{"compound": "LiGe₂P₃", "space_group": "Cc, monoclinic", "method": "MS2", "remark": "doubtful: it includes the strain energy of another functional's geometry", "energy relative to the ordered Imm2 structure [meV atom⁻¹]": -3.085}
{"compound": "ordered Ba₂.₅Sr₁.₅CaZn", "space_group": "I4mm, tetragonal", "system": "I4mm order with 47% unlike pairs", "method": "HSE06", "remark": "doubtful: it includes the strain energy of another functional's geometry", "energy relative to the ordered Imm2 structure [meV atom⁻¹]": -8.207}
{"compound": "Y₂Sc₂InN₅", "space_group": "C2/m, monoclinic", "method": "WC", "remark": "doubtful: it includes the strain energy of another functional's geometry", "energy relative to the ordered Imm2 structure [meV atom⁻¹]": -6.350}
{"compound": "NbVN₂", "space_group": "Fdd2, orthorhombic", "method": "MS2", "remark": "doubtful: it includes the strain energy of another functional's geometry", "energy relative to the ordered Imm2 structure [meV atom⁻¹]": 6.441}
{"compound": "CaMg₅ZnCu", "space_group": "C2/m, monoclinic", "method": "BEEF-vdW", "remark": "doubtful: it includes the strain energy of another functional's geometry", "energy relative to the ordered Imm2 structure [meV atom⁻¹]": 1.182}
{"compound": "SnPb₂STe₂", "space_group": "C2/m, monoclinic", "system": "Immm order", "method": "HSE12", "remark": "doubtful: it includes the strain energy of another functional's geometry", "energy relative to the ordered Imm2 structure [meV atom⁻¹]": 13.09}
{"compound": "Na₃BrI₂", "space_group": "Cm, monoclinic", "system": "P1 order", "method": "LDA", "remark": "doubtful: it includes the strain energy of another functional's geometry", "energy relative to the ordered Imm2 structure [meV atom⁻¹]": 1.748}
{"compound": "InPd₄BiSb₂", "space_group": "P1, triclinic", "method": "BEEF-vdW", "remark": "doubtful: it includes the strain energy of another functional's geometry", "energy relative to the ordered Imm2 structure [meV atom⁻¹]": -9.252}
{"compound": "Li₂GeTe₃", "space_group": "P1, triclinic", "method": "PBEsol", "energy relative to the ordered Imm2 structure [meV atom⁻¹]": -6.481}
{"compound": "UCo₂Ni₂In", "space_group": "P4̄m2, tetragonal", "method": "LDA", "remark": "doubtful: it includes the strain energy of another functional's geometry", "energy relative to the ordered Imm2 structure [meV atom⁻¹]": -3.273}
{"compound": "CsTlTcFCl5", "space_group": "P42mc", "method": "LDA", "remark": "doubtful: it includes the strain energy of another functional's geometry", "energy relative to the ordered Imm2 structure [meV atom⁻¹]": -3.866}
{"compound": "Pb₂CdS₂Se", "space_group": "C2, monoclinic", "method": "r2SCAN+SOC", "remark": "doubtful: it includes the strain energy of another functional's geometry", "energy relative to the ordered Imm2 structure [meV atom⁻¹]": 2.061}
{"compound": "Ge₂SnSSe₂", "space_group": "C2, monoclinic", "system": "C2 order with 50% unlike pairs", "method": "optB86b-vdW", "remark": "doubtful: it includes the strain energy of another functional's geometry", "energy relative to the ordered Imm2 structure [meV atom⁻¹]": -0.894}
{"compound": "Ti₃Pt₂NiSi₃", "space_group": "Cm, monoclinic", "method": "r2SCAN", "energy relative to the ordered Imm2 structure [meV atom⁻¹]": 1.998}
{"compound": "Ag₃Pd₅", "space_group": "C2/m, monoclinic", "system": "C2/m order with 54% unlike pairs", "method": "EAM (force field)", "energy relative to the ordered Imm2 structure [meV atom⁻¹]": -1.646}
{"compound": "Cu₂SiSe₃", "space_group": "Cm, monoclinic", "system": "Cm order with 50% unlike pairs", "method": "WC", "remark": "doubtful: it includes the strain energy of another functional's geometry", "energy relative to the ordered Imm2 structure [meV atom⁻¹]": 82.95}
{"compound": "Cu₂SnTe₃", "space_group": "Cc, monoclinic", "system": "P1 order", "method": "WC", "remark": "doubtful: it includes the strain energy of another functional's geometry", "energy relative to the ordered Imm2 structure [meV atom⁻¹]": 1.296}
{"compound": "ordered Mg₀.₂Cd₀.₄Zn₀.₄O", "space_group": "P1, triclinic", "system": "Cm order", "method": "PBEsol", "energy relative to the ordered Imm2 structure [meV atom⁻¹]": 5.621}
{"compound": "Li₃Y₃Pd₂PtSi₃", "space_group": "Cm, monoclinic", "system": "Cm order", "method": "HSE06", "remark": "doubtful: it includes the strain energy of another functional's geometry", "energy relative to the ordered Imm2 structure [meV atom⁻¹]": -0.095}
{"compound": "Ga₅N₂P₂As", "space_group": "F222, orthorhombic", "method": "PET-OMat-S+D3(BJ) (machine-learned potential)", "energy relative to the ordered Imm2 structure [meV atom⁻¹]": -2.682}
{"compound": "RbKMg2BiSb", "space_group": "Pmm2", "method": "PBEsol", "energy relative to the ordered Imm2 structure [meV atom⁻¹]": -0.427}
{"compound": "ordered PbSe₀.₇₅Te₀.₂₅", "space_group": "Pmmm, orthorhombic", "method": "HSE12", "remark": "doubtful: it includes the strain energy of another functional's geometry", "energy relative to the ordered Imm2 structure [meV atom⁻¹]": -1.913}
{"compound": "SrPbHf₂O₆", "space_group": "Pmma, orthorhombic", "system": "Pmma order with 67% unlike pairs", "method": "TPSS", "remark": "doubtful: it includes the strain energy of another functional's geometry", "energy relative to the ordered Imm2 structure [meV atom⁻¹]": 0.516}
{"compound": "Ag2GeS3", "space_group": "P1", "method": "SOGGA", "remark": "doubtful: it includes the strain energy of another functional's geometry", "energy relative to the ordered Imm2 structure [meV atom⁻¹]": 104.7}